Calculated properties

According to transition-state theory on r²SCAN+rVV10, aniline adsorbed on clean Cu(111) (at a gas pressure of 10 Pa, in a 0.88 nm² simulation cell) has a log10 of the equilibrium fractional coverage by the intact molecule at 250 °C, ignoring reactions of -2.4. According to PBE0-D3(BJ)//ωB97X-D3(BJ), the gas-phase dissociative electron attachment e⁻ + AlH3(OMe2) → AlH2(OMe2)⁻ (as loosely held pieces) + H (remark: not checked against measurements) has a thermodynamic threshold (T = 0 K) of 3.10 eV. According to ωB97M-V//ωB97X-D3(BJ), the gas-phase dipolar dissociation e⁻ + C₅F₁₀O → CF₃CFC(O)CF₃⁻ + CF₃⁺ + e⁻ (parent molecule: perfluoro(3-methyl-2-butanone)) (remark: not checked against measurements) has a thermodynamic threshold (T = 0 K) of 9.11 eV. At the rev-vdW-DF2 level, SnCl₄(ads) on clean Ir(111) (0.98 intact molecules per nm²) (remark: the same calculation in r2SCAN+rVV10 missed its lab check; partly dissociated, with a bond stretched by over 18%; at best metastable, as a reacted form is lower in r2SCAN+rVV10) shows an electronic adsorption energy ΔE_ads, exothermic negative of -3.08 eV. According to B3LYP-D4/C-PCM, the second intermediate in the aqueous cleavage of the Si-O bond of Si(OSiH3)2(NH2)-OSiH3 (a cluster model of silicon oxynitride) by water (helped by H3PO4) (3 further explicit waters, etchant at 1 mol/L, associative path; at this point: adduct) has a d(Si–O) for the bond to the leaving group of 1.751 Å. At the HISS level, Cr on In's site in bixbyite In2O3 in Ia-3 (on the In site with 6 O neighbours at a mean 2.18 Å, net spin 2 μB at charge +1 and 3 μB at charge 0, in a metastable form at charge +1) shows a configuration coordinate displacement ΔQ for the +1/0 transition of 1.58 amu^½ Å and a ΔR_max between charge states +1 and 0 of 0.14 Å. According to DD-r²SCAN, a Ga dopant on a Hf site in ordered Hf₀.₅Zr₀.₅O₂ in Pc (N↑ − N↓ equivalent to 2 μB at q = +1 and 1 μB at q = 0, higher-lying local minimum at q = 0) (remark: the same atoms are lower as another defect; such values missed their lab check) has an effective mode energy in charge state +1, one-dimensional +1/0 configuration coordinate of 27 meV, an energy released on relaxing charge state 0 from the equilibrium geometry of charge state +1 to its own of 1.28 eV, an electron–phonon coupling strength (Huang–Rhys factor) in charge state 0, from the geometry of charge state +1 of 38, an effective mode energy in charge state 0, one-dimensional +1/0 configuration coordinate of 29 meV and a spectral width of the emission at T = 0 K (e⁻ capture, initial q = +1) of 0.49 eV. At the GGA-PBEsol level, Y₅Si₃ in P6₃/mcm (structure optimized with r2SCAN) shows a ballistic conductance per unit area across the (0001) plane of 0.204 ×10¹⁵ S/m², a ballistic conductance per unit area across the (101̄0) plane of 0.178 ×10¹⁵ S/m², a ballistic conductance per unit area across the (112̄0) plane of 0.177 ×10¹⁵ S/m² and a ballistic conductance per unit area across the (101̄1) plane of 0.202 ×10¹⁵ S/m². According to r²SCAN, an O atom (bonded to 3 In; 3.17 Å from the defect) at an O vacancy (charge +2; the missing O was bonded to 3 In and 1 Zn; nearest metals In at 2.1 Å, Zn at 2.2 Å, In at 2.4 Å, In at 2.9 Å and Ga at 3.0 Å) in amorphous InGaZnO4 (remark: such values missed their lab check; a learned potential made the glass) has a nuclear quadrupole coupling constant C_Q of ¹⁷O of 5.75 MHz and a quadrupole asymmetry parameter η of 0.10. At the rev-vdW-DF2 with spin-orbit coupling level, a 5-layer stack of WS2 in AbA CaC AbA BcB CaC stacking (stacking listed bottom to top, anions in uppercase) (remark: not checked against measurements) shows a VBM at Γ relative to the vacuum level above of -5.447 eV, a layer-resolved VBM weight (layer 1, numbered bottom to top) of 1 %, a layer-resolved VBM weight (layer 2, numbered bottom to top) of 9 %, a layer-resolved VBM weight (layer 3, numbered bottom to top) of 29 %, a layer-resolved VBM weight (layer 4, numbered bottom to top) of 44 % and a layer-resolved VBM weight (layer 5, numbered bottom to top) of 16 %. According to r²SCAN+rVV10, the reaction Al (adatom) + Si (top layer) → Al (top layer) + Si (adatom) (incorporation of an adatom) on 2×1-reconstructed clean Si(001) surface at +3.0% biaxial in-plane strain (A = 2.51 nm² per surface cell) (remark: not checked against measurements; a bare dimer is flat rather than buckled in some state; includes a rearrangement of the surface; on this stretched face a flat dimer may be lower) has an incorporation energy (negative if favorable) of -0.29 eV. According to HSE, a B dopant on an Al site in α-AlF₃ has a nearest-neighbour distance dNN of B (neighbour: F), charge +2 of 1.39 Å, a magnitude of the B displacement from its lattice site for defect charge +2 of 0.70 Å, a nearest-neighbour distance dNN of B (neighbour: F), charge +1 of 1.37 Å, a magnitude of the B displacement from its lattice site for defect charge +1 of 0.63 Å, a nearest-neighbour distance dNN of B (neighbour: F), charge 0 of 1.38 Å and a magnitude of the B displacement from its lattice site for defect charge 0 of 0.57 Å. According to scalar-relativistic r²SCAN, a neutral H atom interacting with a neutral Nb atom in vacuum (lowest-energy spin-unrestricted solution found) has a ⟨S²⟩(R = 1.2 Å) of 6.00, a ⟨S²⟩(R = 1.3 Å) of 6.01 and a ⟨S²⟩(R = 1.4 Å) of 6.01. According to ωB97M-V//r²SCAN+rVV10, the reaction O-H* + MoO2Cl2 → O-MoOCl2(OH)* at a full inhibitor layer of acetic acid (bound by AcOH + OH* → C2H3O2* + H2O; 3.9 per nm²), less one molecule per cell, on amorphous Ta₂O₅ surface with an OH density of 4.7 nm⁻² (A = 1.27 nm² per cell) (remark: not checked against measurements; one patch of a glass that a learned potential made; other bonds change too; the slab has a lower form) has a reaction energy to the adsorbed products, relative to the separated reactants of -1.09 eV. At the r²SCAN+rVV10//rev-vdW-DF2 level, an adlayer of CN on Al-terminated Al3Ta(110) (1.4 nm² cell) (remark: not checked against measurements; the surface itself rearranges; at best metastable in rev-vdW-DF2; lies above a mixture of thinner and denser layers in rev-vdW-DF2; may be far too high, as forms that rebuild the surface were set aside) shows a coverage-dependent average formation energy per adsorbate, θ = 8.6 nm⁻², relative to CH₄, NH₃ and H₂ in the gas phase of 2.88 eV. At the LC-ωPBE-D3(BJ)/SMD//B3LYP-D4 with no outer waters and a literature proton hydration energy level, the aqueous equilibrium [Cu(OH)3(H2O)]⁻ ⇌ [Cu(OH)4]²⁻ + H⁺ (remark: the same calculation in ωB97M-V/SMD missed its lab check; the method's mean absolute error on like measurements is 4.1 log units) shows a negative base-10 logarithm of the acid dissociation constant at 25 °C of 18.0. At the transition-state theory on rev-vdW-DF2 on r²SCAN+rVV10 geometries level, a pristine freestanding hexagonal SiO₂ bilayer with one NO molecule on it (remark: not checked against measurements; rough, by a factor of ten or more; no tunnelling) shows a log10(k/s⁻¹) for crossing the permeation barrier, per pore, from the gas at 1 bar and 25 °C of -4.9 and a log10(k/s⁻¹) for crossing the permeation barrier, per pore, from the gas at 1 bar and 400 °C of 0.6. At the DFT-LDA level, Ga,F-codoped polar orthorhombic ZrO₂ (Pca2₁) with Ga on 3.12% of cation sites and F on 1.56% of anion sites (stress-free, one Zr₃₁GaO₆₃F SQS, monodomain, 1 = long axis, 3 = polarization direction with fluorite as the nonpolar reference) (remark: not checked against measurements) shows an elastic constant C44 of 80 GPa, an elastic constant C55 of 85 GPa and an elastic constant C66 of 124 GPa. According to detailed balance with unit sticking on r²SCAN+rVV10//rev-vdW-DF2, SiHCl₃ adsorbed on tetragonal MoSi₂(110) with mixed Mo/Si termination (remark: the same calculation in rev-vdW-DF2 missed its lab check on binding energies) has a log10(kd/s⁻¹) for desorption at 200 °C of -2.5, a log10(kd/s⁻¹) for desorption at 300 °C of 0.8 and a log10(kd/s⁻¹) for desorption at 400 °C of 3.1. According to harmonic transition-state theory on optB88-vdW//rev-vdW-DF2, surface decomposition of SiClN(CH₃)₂* to SiN(CH₃)₂* + Cl* on the Si termination of TiSi₂(111) in the C54 phase (remark: the same calculation in rev-vdW-DF2 missed its lab check on barriers) has a log10 k_fwd (s⁻¹) at 200 °C of 7.9, a log10 k_fwd (s⁻¹) at 300 °C of 9.0, a log10 k_fwd (s⁻¹) at 400 °C of 9.7 and a log10 of the reverse rate constant in s⁻¹ at 300 °C, per site at unit coverages of 11.4. According to r²SCAN+rVV10, the band of the Si-H stretch of SiH bonded to three Si (3 modes per cell) at the reacting site before the step Si-H* + Si(nPr)Cl3 → Si-Si(nPr)Cl2* + HCl on Si(100)-(2×1), with one H on each dimer atom (1.2 nm² cell) (remark: not checked against measurements; this method's intensities are noisy on Si and Ge, and weak ones by twofold or more) has an IIR per cell (E ⊥ surface) of 56 km/mol. According to r²SCAN, P on the Ru site at the Σ3 (111)[11̄0] symmetric tilt grain boundary of CsCl-type RuAl (1.62 solutes per nm² of boundary) has a shortest P–Ru interatomic distance of 2.29 Å, a shortest P–Al interatomic distance of 2.50 Å, a P solute Bader net charge of -1.16 e and a segregation-induced normal expansion of the grain boundary, relative to the undecorated boundary of -0.01 Å. According to rev-vdW-DF2, BH₂* dissociation to BH* + H* at the (101̄1) surface of ruthenium (remark: this method missed its lab check) has a reaction barrier measured from the adsorbed reactant of 0.07 eV. At the transition-state theory on PBEsol with r²SCAN+rVV10's prefactor level, a single Mo adatom at an Ru-substituted close-packed step of Mo(110), with every second edge atom replaced by Ru (remark: the same calculation in r2SCAN+rVV10 missed its lab check on barriers; the added element's arrangement is assumed) shows a per-path rate constant for hopping along the foot of the step at 25 °C of 5.2 s⁻¹, a per-path rate constant for hopping along the foot of the step at 100 °C of 1100 s⁻¹, a per-path rate constant for hopping along the foot of the step at 250 °C of 530000 s⁻¹ and a per-path rate constant for hopping along the foot of the step at 400 °C of 1.6e+07 s⁻¹.